Simulation summary

- Ga5AlN3P3 [#8], neutral gallium-site vacancy (next to 3 N and 1 P), 36-atom cell: MS1 computed width of the largest electronic gap close to E_F 0.561 eV, computed energy of the lowest unoccupied state relative to the highest occupied state 0.000 eV
- Hf4Co7Ge6 [#229], scandium replacing hafnium, 1 in 8: PET-OMat-S (machine-learned potential) energy of substitution -0.24 eV
- Sc2InS [R-3m], (11-20) surface, 3.5 Å film: DFT-PBEsol work function Φ 3.46 eV
- Ta2V2CN3 [P3m1], (11-20) surface, 7.8 Å film: DFT-HSE06 work function Φ 3.87 eV
- MnPd3PtZn3 [#47]: DFT (LDA) magnetization M 0.56 μB/atom
- CuSbTe [#62]: PET-OMat-S (machine-learned potential) V/N 29.0 Å³ per atom
- Ti8Cd3Cu [C2/m]: PET-MAD-S 1.6 (machine-learned potential) (remark: doubtful: the cell and its end members may not have kept one structure) E_mix (ref. Ti2Cu and Ti2Cd, both I4/mmm) 47.44 meV per atom
- Ti2Ni2Sn [#136], (100) slab, 10.1 Å film: HISS density of states N(E) averaged over approximately E_F ± 0.2 eV 0.420 states/eV per atom